{"formula": "Hg3Ag", "sg": "Pmm2", "xc": "SevenNet-l3i5 (machine-learned potential)", "remark": "doubtful: it relaxed to a cell whose proportions differ from the given one's by over 8%", "ΔEf [eV atom⁻¹]": 0.10}
{"formula": "Cu2In3Bi", "sg": "Fmm2", "xc": "PET-OMat-S (machine-learned potential)", "Voigt–Reuss–Hill shear modulus [GPa]": 12.83, "Hill-averaged Young's modulus [GPa]": 35.54, "ν_VRH": 0.386, "polycrystalline longitudinal sound velocity [km s⁻¹]": 2.808, "isotropic aggregate VS [km s⁻¹]": 1.212, "Debye temperature (elastic) [K]": 146.4}
{"formula": "Mg5CrNi2O8", "sg": "P4/mmm", "xc": "GGA-PBEsol", "bulk modulus B0 [GPa]": 174}
{"formula": "Be2SnGeBi4", "sg": "I-4", "xc": "HSE", "remark": "doubtful: it includes the strain energy of another functional's geometry", "ΔEf [eV atom⁻¹]": 0.19}
{"formula": "GeC", "sg": "P63/mmc", "case": "-1.2% uniaxial strain along [0001]", "xc": "GW (G0W0@HSE06)", "calculated minimum direct energy gap [eV]": 1.090}
{"formula": "Cd2HgZnTe4", "sg": "Pm", "xc": "HSE06@PBE", "calculated energy gap [eV]": 1.06}
{"formula": "Cr4MoN3", "sg": "P63/mmc", "xc": "r²SCAN", "remark": "not the ground state; doubtful", "theoretical density [g/cc]": 6.832, "mean nearest-neighbour distance [angstrom]": 2.125, "a-axis length [angstrom]": 2.880, "lattice parameter c [angstrom]": 23.42, "avg. NN distance at the Mo site (12 neighbors) [angstrom]": 2.836}
{"formula": "BaP2O6", "sg": "C2/c", "xc": "N12", "hole effective mass (harmonic mean over directions) [mₑ]": 2.681}
{"formula": "tetragonal InTe", "sg": "I4/mcm", "case": "-2.4% biaxial strain in the (100) plane, other dimensions held", "xc": "r2SCANh", "elastic strain energy [meV atom⁻¹]": 7.930, "⟨σ∥⟩ (tension positive) [GPa]": -1.691}
{"formula": "HfZr2Cu", "sg": "P4/mmm", "xc": "PET-OMat-S (machine-learned potential)", "bulk modulus B0 [GPa]": 105}
{"formula": "Ti6Al3C2N", "sg": "P6322", "case": "biaxially strained by +0.75% in the (0001) plane", "xc": "GGA-PBEsol", "cell volume per atom [Å3/atom]": 13.5}
{"formula": "ScPt2Cu", "sg": "P4/mmm", "xc": "PET-OMAD-S (machine-learned potential)", "bulk modulus B0 [GPa]": 177}
{"formula": "CuGaCl4", "sg": "I-4", "xc": "HSE", "electron effective mass [mₑ]": 0.53}
{"formula": "Fe2Co3PdNi2", "sg": "Cmmm", "xc": "EAM (force field)", "remark": "without LO-TO splitting", "top zone-centre optical mode [cm⁻¹]": 289}
{"formula": "SrLaF5", "sg": "P4/mmm", "xc": "DFT-LDA", "hole effective mass (harmonic mean over directions) [mₑ]": 2.305}
{"formula": "TaRuFeIn", "sg": "F-43m", "xc": "GGA-PBEsol", "density of electronic states g(E) within roughly 0.2 eV on either side of the Fermi level [states/eV per atom]": 0.229, "average Fermi velocity [10⁵ m/s]": 2.228, "Voigt–Reuss–Hill shear modulus [GPa]": 109.1, "Hill-averaged Young's modulus [GPa]": 282.9, "elastic tensor component C11 [GPa]": 362.7, "elastic tensor component C12 [GPa]": 166.0}
{"formula": "RbCd4P2Sb", "sg": "R-3m", "xc": "mBEEF", "ΔEf [eV atom⁻¹]": -0.25}
{"formula": "A15 V3Ge", "sg": "Pm-3n", "case": "+3% uniaxial strain along [110], other dimensions held", "xc": "PET-MAD-S 1.6 (machine-learned potential)", "elastic strain energy [meV atom⁻¹]": 8.821, "σ (uniaxial, tension positive) [GPa]": 6.938}
{"formula": "Ti4Si3O", "sg": "Cmmm", "xc": "HSE", "ΔEf [eV atom⁻¹]": -0.78}
{"formula": "BaSr2Ag3O6", "sg": "C2/m", "xc": "GGA-PBEsol", "bulk modulus B0 [GPa]": 102}
{"formula": "Zr3GeP", "sg": "P-1", "xc": "r²SCAN", "cell volume per atom [Å3/atom]": 20.2}
{"formula": "Zr3HfSe2Te6", "sg": "P2/m", "case": "-1.2% biaxial strain in the (010) plane", "xc": "r2SCAN+rVV10", "cell volume per atom [Å3/atom]": 29.4}
{"formula": "MgNdNi2P2", "sg": "P-3m1", "xc": "PBEsol+SOC", "net magnetization [μB per atom]": 0.51}
{"formula": "Cu2CaGeSe4", "sg": "I-42m", "xc": "HSE", "calculated minimum direct energy gap [eV]": 1.838}